According to DD-PBE0 on HSE06 geometries, interstitial H next to interstitial H in rutile TiO2 (P42/mnm) (charge 0, spin 1, about C1 symmetry, nucleus: Ti with 6 O at 1.99 to 2.04 Å, 7.49 Å from the atom with the most spin) (remark: hardly checked against measurements for such a metal; the orbital term is left out, and may be large) has a ⁴⁷Ti anisotropic hyperfine coupling b (A∥ = a + 2b) of 5.20 MHz.
According to r2SCAN with HSE06 band edges, interstitial Pt in B-Nb2O5 (C2/c) (remark: a lower state may be missing) has a zero-phonon line (ZPL) for hole capture at q = +2 of 2.34 eV, a Franck–Condon shift for hole capture at charge +2 of 1.51 eV, an average phonon energy for hole capture in charge state +2 of 37 meV, a Huang–Rhys factor S (lower bound, hole capture, q = +2) of 41.2, a classical NMP hole-capture barrier (initial charge state +2) of 0.11 eV and a spectral width of the emission at T = 300 K (h⁺ capture, initial q = +2) of 0.71 eV.
According to DFT-r2SCAN, an O atom (of a hydroxyl; neighbours Ga at 1.96 Å (which has 5 O), In at 2.13 Å (6 O); H at 0.989 Å; 0.99 Å from the defect) at interstitial H (charge +1; as a hydroxyl; nearest metals Ga at 2.5 Å, Ga at 2.6 Å, In at 2.7 Å, Ga at 3.2 Å and Ga at 3.4 Å) in amorphous In-Ga oxide (In:Ga = 1:5) (remark: such values missed their lab check; a learned potential made the glass; includes a lasting rearrangement of the glass) has a ¹⁷O quadrupole coupling constant (C_Q) of 6.95 MHz and an EFG asymmetry parameter η of 0.63.
According to DD-PBE0, the N₂ interstitial in amorphous Ga-Zn oxide with a cation ratio of Ga:Zn = 1:1 (mean for sites next to voids, Fermi energy at the conduction band edge, with respect to gaseous N₂) (remark: a learned potential made the glass; not checked against measurements; without dispersion) has a formation energy of the defect in the 0 charge state of 1.16 eV.
According to HSE06 on r2SCAN geometries, an In atom (bonded to 6 O; 3.76 Å from the defect) at interstitial H (charge -1; as H on metal; nearest metals Zn at 1.6 Å, Zn at 1.8 Å, Zn at 3.0 Å, Zn at 3.6 Å and Ga at 3.7 Å) in amorphous phase of In-Ga-Zn-O with 3:1:2 cation stoichiometry (remark: such values missed their lab check, which had only other elements; a learned potential made the glass; usually not the lowest form at this charge; includes a lasting rearrangement of the glass) has a ¹¹⁵In NQCC (C_Q) of -143 MHz.
At the LAK ΔSCF on r2SCAN geometries level, a Ga atom (neighbours O at 1.90, 1.90, 1.95, 1.95 and 1.96 Å; nearest metal Ga at 2.97 Å; 3.22 Å from the defect) at interstitial H (charge +1; as a hydroxyl; nearest metals Ga at 2.5 Å, Ga at 2.5 Å, Ga at 2.7 Å, Ga at 2.9 Å and Ga at 3.1 Å) in amorphous-phase Ga₂O₃ (remark: not checked against measurements; a learned potential made the glass; without the cell's charged background, about 0.2 eV higher per unit of positive charge) shows a ΔBE(Ga 2p) relative to the Ga mean in the defect-free film of 0.25 eV.
According to r2SCAN on HSE06 geometries, a complex of Ge on the Al site and Hf on the Al site in wurtzite AlN (P6₃mc) (charge -1, spin 1/2, about Cs symmetry, nucleus: N with 3 Al at 1.86 to 1.89 Å and 1 Hf at 2.11 Å, 2.11 Å from the atom with the most spin, mean of 2 alike) has a ¹⁴N nuclear quadrupole coupling constant of -0.82 MHz and a Voronoi spin population of the atom of 0.044 electrons.
According to RPBE on r2SCAN geometries, vacancy-assisted Sb migration in NiSi₂ (Fm-3m) (substitutional on the Si site, paired with V_Si) (remark: the same calculation in r2SCAN missed its lab check; an upper bound) has a Q at fixed vacancy concentration of 0.68 eV.
According to transition-state theory on HSE06-D3(BJ) on r2SCAN+rVV10 geometries, one H atom on a free-standing trigonal prismatic (1H) MoS₂ monolayer with one top-plane S atom removed (remark: not checked against measurements; rough, by a factor of ten or more; no tunnelling) has a lg k (s⁻¹) for through-sheet crossing from the site reached on landing from above, 25 °C of -22.5 and a lg k (s⁻¹) for through-sheet crossing from the site reached on landing from above, 400 °C of -2.7.
At the RPBE level, a Ga dangling bond (backed by three N) near the interface of SiO2 on the polar faces of GaN (0.7 Å into the GaN from interface 1, the Ga face, (0001), of GaN against SiO2, total charge 0, reaction: Ga• + NH3 → Ga-NH2 + H) (remark: one path at one site in one model; the released atom ends up bonded, not free; only one step of a longer route, starting from an intermediate; not checked against measurements) shows an energy of the initial state with respect to the neutral dangling bond plus free NH₃ of -0.41 eV, an E_TS − E(DB⁰) − E(NH₃, gas) of 1.04 eV and a final-state energy, E_FS, with the bare neutral dangling bond and NH₃ in the gas phase as the energy zero of 0.76 eV.
At the ωB97M-V//ωB97X-D3(BJ) level, the gas-phase ligand exchange Rh(MeCp)(chd) + Al(CH3)3 → Rh(CH3)(chd) + Al(MeCp)(CH3)2 (chd: 1,3-cyclohexadiene) shows a transmission coefficient κ (Eckart tunneling, highest TS, 100 °C) of 1, a transmission coefficient κ (Eckart tunneling, highest TS, 200 °C) of 1, a transmission coefficient κ (Eckart tunneling, highest TS, 300 °C) of 1 and a transmission coefficient κ (Eckart tunneling, highest TS, 400 °C) of 1.
At the harmonic transition-state theory on r2SCAN+rVV10//rev-vdW-DF2 level, the reaction Rh(EtCp)(CO)2* + H* → Rh(CO)2* + EtCpH* on Rh(111) precovered with 10.2 H per nm² (1.57 nm² cell, EtCpH: 1-ethylcyclopentadiene) (remark: the same calculation in rev-vdW-DF2 missed its lab check on clean surfaces' barriers; the barrier may be too high, as the path starts above the reactants' lowest state; the slab's lower magnetic state isn't used; may be too fast, as any rise to the separated fragments isn't counted) shows a log10 of the site-normalized forward rate constant in s⁻¹ at unit coverages, 200 °C of -6.4, a log10 of the site-normalized forward rate constant in s⁻¹ at unit coverages, 300 °C of -2.9 and a log10 of the site-normalized forward rate constant in s⁻¹ at unit coverages, 400 °C of -0.4.